pristine Ni(111), ordered monolayer of the alcohol C8H18O (R-OH → RO* + ½ H2, R = octyl), Γ = 5.5 molecules nm⁻², 2/cell; r2SCAN+rVV10 on rev-vdW-DF2 geometries (remark: not checked against measurements; uncertain by about 0.2 μB); spin moment change Δm_s of the FM slab on coating -0.1 μB per molecule
pristine Ir(111), O atom (bonded to N) of intact adsorbed Co(CO)3(NO), θ = 0.98 nm⁻²; PBEsol ΔSCF on r2SCAN+rVV10 geometries (remark: not checked against measurements; at best metastable, as a reacted form is lower; a charge-transfer final state, so the main line may lie higher); O 1s binding energy shift relative to O bonded to N in gas-phase Co(CO)₃(NO) (work function of the adsorbate-free surface added) -1.86 eV
orthorhombic (Pca2_1) ZrO₂(001) ferroelectric capacitor with Ti-terminated TiN(111) electrodes at zero bias, 8 cation planes thick, rock-salt TiN strained to fit the film, abrupt single-domain model, polarization counted from cubic fluorite, with 1/2 H added for each outermost cation at its top interface, polarized toward the top interface, planes counted from the interface that the polarization points away from; r2SCAN+rVV10 (remark: not checked against measurements); out-of-plane polar displacement of cations relative to anions in cation layer 2 0.25 Å; out-of-plane polar displacement of cations relative to anions in cation layer 3 0.27 Å; out-of-plane polar displacement of cations relative to anions in cation layer 4 0.27 Å; out-of-plane polar displacement of cations relative to anions in cation layer 5 0.27 Å; out-of-plane polar displacement of cations relative to anions in cation layer 6 0.27 Å; out-of-plane polar displacement of cations relative to anions in cation layer 7 0.19 Å
Si, (Ga_Si + Feᵢ) complex, energetically preferred configuration in each charge state; HSE06; trace of the relaxation volume tensor for q = +1, E_F at the VBM 10.1 Å3; relaxation volume ΔV_rel of the +1 charge state, Fermi energy at the conduction band edge 7.3 Å3; lowest (most negative or least positive) strain derivative of the formation energy among defect orientations, (001) biaxial tension, charge state +1, Fermi level at the valence band maximum -79 meV/%; largest (most positive) strain derivative of the formation energy among defect orientations, (001) biaxial tension, charge state +1, Fermi level at the valence band maximum -76 meV/%; rate of change of the formation energy with uniaxial-stress tensile strain along [110], q = +1, Fermi energy at the valence band edge, lowest value over orientations -45 meV/%; maximum strain derivative of the defect formation energy over orientations, uniaxial tension along [110], charge state +1, Fermi level at the VBM -25 meV/%